Simulation summary

Crystal & System & Method & Remark & Result \\
\hline
W(110) (clean surface) & reaction [S]* + Mo(PhEt)2 → [S]Mo(PhEt)* + PhEt (Mo(PhEt)2 = bis(ethylbenzene)molybdenum) at a full inhibitor layer of butanethiol (bound by BuSH → C4H9* + S* + ½ H2; 2.7 per nm²), A = 1.48 nm² per cell & optB88-vdW//r2SCAN+rVV10 & not checked against measurements; from a constrained structure, not a true saddle & activation barrier (from the adsorbed state) 2.38 eV \\
the reaction COOH* → COH* + O* on Rh(111) & - & harmonic transition-state theory on optB88-vdW//rev-vdW-DF2 & the same calculation in rev-vdW-DF2 missed its lab check on barriers & log10 of the forward rate constant in s⁻¹ (200 °C) -3.5; log10 of the forward rate constant in s⁻¹ (300 °C) -0.6; log10 of the forward rate constant in s⁻¹ (400 °C) 1.4; log10 of the backward rate constant in s⁻¹ (300 °C, per site at unit coverages) -1.6 \\
Ru(0001) (clean surface) & (cyclopentadienyl)tris(dimethylamido)hafnium adsorbed on a full inhibitor layer of HCOOH (bound by HCOOH → CHO2* + ½ H2; 7.6 per nm²), A = 1.57 nm² per cell & r2SCAN+rVV10 & - & shortest distance from the molecule's N to an inhibitor's H 2.24 Å; height of the precursor's Hf above the undisturbed layer's top heavy atom 3.9 Å; net Bader charge of the adsorbed molecule 0.04 e \\
H interstitial in low-density amorphous InGaZnO$_4$ (5.53 g/cm³) & one H–Zn bond (1.66 Å) and one H–In bond (1.87 Å), first O neighbour of H at 2.50 Å, defect in the -1 charge state & r²SCAN & a learned potential made the glass; this method's wavenumbers just missed their lab check & highest harmonic wavenumber of H 1591 cm-1; Bader charge of H -0.40 e \\